crystal & symmetry & functional & real part of the dielectric function at 633 nm & ε″(633 nm) \\
\hline
orthorhombic Mg6Pd2Sn & Immm, #71 & r2SCAN & -18 & 18 \\
orthorhombic Hf2AgC & Cmcm, #63 & r2SCAN & -2.0 & 20 \\